First-principles data

rVV10 gives C10H14MgN4O8 in P-1 (at 1 GPa) (remark: doubtful) a hole mass (harmonic mean over directions) of 7.623 m_e.
rVV10 gives C6H14Fe2N4O4Se2 in P-1 a hole mass (harmonic mean over directions) of 2.289 m_e, a shear modulus (Hill average) of 3.78 GPa, a Young's modulus (Hill average) of 10.26 GPa and a Poisson's ratio (Hill average) of 0.357.
DFT-PBEsol gives ordered Rb1.5KLi0.5Bi in R-3m (remark: doubtful: the gap is so narrow that the bands may be inverted) a hole mass (harmonic mean over directions) of 1.044 m_e.
DFT (r2SCAN) gives MnGe4S5 in I4 (remark: not the ground state) a hole mass (harmonic mean over directions) of 0.430 m_e, an elastic constant C11 of 69.59 GPa, an elastic constant C12 of 3.50 GPa, an elastic constant C13 of -6.33 GPa, an elastic constant C33 of 75.95 GPa and an elastic constant C44 of -33.28 GPa.
DFT (r2SCAN) gives cotunnite (PbCl2) in Pnma a hole mass (harmonic mean over directions) of 1.912 m_e.
AK13 predicts that NaAg3HfTe4 in P-43m (ε = +2.4% along [001], all other strain components zero) has a hole mass (harmonic mean over directions) of 0.776 m_e.
rev-vdW-DF2 predicts that SbNSe in P21/c has a hole mass (harmonic mean over directions) of 0.275 m_e.
DFT-PBEsol gives Li5PS4Cl2 in Amm2 (ε = -4.5% along [010], all other strain components zero) a hole mass (harmonic mean over directions) of 1.081 m_e, an energy relative to the unstrained cell of 6.962 meV/atom and a uniaxial stress, positive in tension of -2.616 GPa.
AM05 gives Sr10N4SeS3 in P1 (-1% biaxial strain in the (010) plane) a hole mass (harmonic mean over directions) of 1.944 m_e.
DFT (LDA) predicts that Sc2GaF9 in P-3m1 (-2.4% [0001] uniaxial strain) (remark: doubtful) has a hole mass (harmonic mean over directions) of 3.024 m_e.
OFR2 predicts that CIN in P4/nmm (on the lattice of CBrN) has a hole mass (harmonic mean over directions) of 1.569 m_e.
DFT-PBEsol predicts that SrZrSbPO8 in Cm (fixed SrZrSbAsO8 cell) (remark: doubtful) has a hole mass (harmonic mean over directions) of 4.495 m_e.
HSEsol predicts that ordered AgAlSe0.5S1.5 in C2 (remark: doubtful) has a hole mass (harmonic mean over directions) of 0.667 m_e.
rVV10 predicts that C3H5AuClN in P2_1/m (at 8 GPa) (remark: doubtful: the cell isn't fully relaxed) has a hole mass (harmonic mean over directions) of 1.829 m_e.
rVV10 gives C2H6Hg in P2_1/c (remark: doubtful) a hole mass (harmonic mean over directions) of 2.491 m_e.
DFT-PBEsol gives AlSiO3 in P-31m a hole mass (harmonic mean over directions) of 0.815 m_e, a shear modulus (Hill average) of 89.02 GPa, a Young's modulus (Hill average) of 224.5 GPa, an elastic constant C11 of 358.0 GPa and an elastic constant C12 of 95.83 GPa.
DFT (r2SCAN) predicts that ordered Ca2Mg0.5Cd0.5PAs in Cm (+1% biaxial strain parallel to (001), zero out-of-plane strain) has a hole mass (harmonic mean over directions) of 1.179 m_e, an energy relative to the unstrained cell of 1.884 meV/atom and a mean in-plane stress, positive in tension of 1.316 GPa.
DFT (r2SCAN) gives TlPbBr3 in Pnma a hole mass (harmonic mean over directions) of 0.758 m_e.
DFT (LDA) gives C6H2B2Cl2O4 in P-1 (at 2 GPa) (remark: doubtful) a hole mass (harmonic mean over directions) of 1.584 m_e.
TASK predicts that RbRhSe2 in R-3m has a hole mass (harmonic mean over directions) of 1.034 m_e.
DFT (LDA) gives rutile SnO2 ((100)-plane biaxial strain: -1.5%) a hole mass (harmonic mean over directions) of 1.484 m_e, an energy relative to the unstrained cell of 3.467 meV/atom and a mean in-plane stress, positive in tension of -3.063 GPa.
DFT (r2SCAN) predicts that Mg7Se5Te2 in R3m has a hole mass (harmonic mean over directions) of 0.552 m_e.
DFT-PBEsol predicts that higher manganese silicide Mn4Si7 (-0.8% [001] uniaxial strain) has a hole mass (harmonic mean over directions) of 1.870 m_e, an energy relative to the unstrained cell of 0.844 meV/atom and a uniaxial stress, positive in tension of -2.929 GPa.
GLLB-SC predicts that Ne in Im-3m (+1% biaxial strain in the (001) plane) (remark: doubtful) has a hole mass (harmonic mean over directions) of 7.288 m_e.
r2SCAN+D3(BJ) predicts that C10H4N2S2 in P2_1/c has a hole mass (harmonic mean over directions) of 2.758 m_e.
DFT (r2SCAN) gives Sr3MgFe2O9 in P3m1 a hole mass (harmonic mean over directions) of 1.301 m_e and a largest spin moment on one atom of 2.467 μB.
v2-sregTM predicts that ordered Ti0.5Zr0.5O2 in C2/m (+3% [001] uniaxial strain) has a hole mass (harmonic mean over directions) of 2.283 m_e.
hybrid DFT (HSE06) gives cubic RbTaO3 (remark: doubtful) a hole mass (harmonic mean over directions) of 1.369 m_e.
DFT-PBEsol gives AlIn2Ga2N5 in Immm a hole mass (harmonic mean over directions) of 0.539 m_e.
AM05 predicts that CaPb2O5 in P-1 (remark: doubtful) has a hole mass (harmonic mean over directions) of 3.094 m_e.
DFT-PBEsol predicts that Ag3P11 in Cm (-4.5% biaxial strain parallel to (001), zero out-of-plane strain) has a hole mass (harmonic mean over directions) of 0.291 m_e, an energy relative to the unstrained cell of 44.58 meV/atom and a mean in-plane stress, positive in tension of -8.694 GPa.
r2SCAN+rVV10 gives C2H6Zn in P2_1/c (at 8 GPa) a hole mass (harmonic mean over directions) of 1.335 m_e.